Simulation summary

PBEsol on r²SCAN geometries predicts that an added K atom in a-La2Si2O7 (Fermi level at mid-gap) (remark: not checked against measurements; a learned potential made the glass) has an equilibrium charge state of 1 e.